Simulation summary

## Zr3Ti2Pt3 [P63/mcm]
DFT (r2SCAN) results
N(E) within ~0.4 eV of EF: 0.888 states/eV per atom

## Ti5Co6Zn [Immm], (001) surface, 6.2 Å film
DFT (r2SCAN) results
remark: doubtful
N(E) within ~0.2 eV of EF: 0.846 states/eV per atom
electron spin polarization in an energy window around EF: -16.74 %
highest spin moment of any atom: 1.226 μ_B

## (010) Ag2AsSe3 surface [Imm2], film thickness 12.0 Å
DFT-LDA results
remark: doubtful: it includes the strain energy of another functional's geometry
E_surf: 0.36 J m-2

## (110) AuCaLaPd surface [F-43m], film thickness 12.7 Å
r2SCAN+SOC results
E_surf: 0.81 J m-2

## Cd2InO8Sc3 [Cm], neutral Li at an interstitial site (Li_i), 28-atom simulation cell
hybrid DFT (HSE06) results
computed largest energy gap near the Fermi level: 2.926 eV
computed HOMO-LUMO gap: 0.000 eV

## HfAu4Ga [Cmmm]
TASK results
N(E) within ~0.2 eV of EF: 0.224 states/eV per atom

## CdSeTeZn [I2_12_12_1], Bi incorporated on the Se sublattice (Bi_Se) (site 2 of 2), site fraction 1/8
DFT-LDA results
remark: doubtful: it includes the strain energy of another functional's geometry
substitution energy: 2.10 eV

## BPt [R-3m], Pd incorporated on the Pt sublattice (Pd_Pt), site fraction 1/14
WC results
N(E) within ~0.4 eV of EF: 0.229 states/eV per atom

## Te2Zr [C2/m], Bi incorporated on the Te sublattice (Bi_Te), site fraction 1/24
rVV10 results
N(E) within ~0.4 eV of EF: 0.382 states/eV per atom

## (110) Ge3HfPd3Sc2 surface [Amm2], film thickness 7.3 Å
optPBE-vdW results
remark: doubtful: it includes the strain energy of another functional's geometry
E_surf: 1.77 J m-2

## Sr3CaPt2Pd [R3m]
PET-OMat-S (machine-learned potential) results
transverse elastic wave velocity in the polycrystal: 1.649 km/s
θD^el: 180.8 K

## (110) MoNiTi4 surface [P4/mmm], film thickness 4.4 Å
DFT (r2SCAN) results
N(E) within ~0.2 eV of EF: 1.170 states/eV per atom

## hexagonal BaBr2 [P-62m]
evGW0@r2SCAN results
computed smallest direct gap: 6.069 eV

## CdCl2 [R-3m], 2D form, layer count 5
DFT-LDA results
IP: 7.80 eV

## Au4Ga2Y3 [C2/m]
MACE-MPA-0 (machine-learned potential) results
bulk modulus B: 85 GPa

## AuLa3S6 [P-1]
DFT (r2SCAN) results
V/N: 26.0 Å³ per atom